{"compound": "gaseous Fe(NO)2", "system": "name: dinitrosyliron", "method": "binary-encounter-Bethe (BEB) theory on G0W0 levels//ωB97X-D3(BJ)", "remark": "not checked against measurements; spin-contaminated", "total EI cross section (70 eV) [Å²]": 10.1, "total EI cross section (100 eV) [Å²]": 10.4, "total EI cross section (200 eV) [Å²]": 9.18, "total EI cross section (500 eV) [Å²]": 5.97, "total EI cross section (1000 eV) [Å²]": 3.79}
{"compound": "gaseous Se(CF3)Cl", "system": "name: chloro(trifluoromethyl)selenium", "method": "binary-encounter-Bethe (BEB) theory on G0W0 levels//ωB97X-D3(BJ)", "remark": "not checked against measurements", "total EI cross section (70 eV) [Å²]": 11.6, "total EI cross section (100 eV) [Å²]": 11.7, "total EI cross section (200 eV) [Å²]": 9.81, "total EI cross section (500 eV) [Å²]": 6.06, "total EI cross section (1000 eV) [Å²]": 3.76}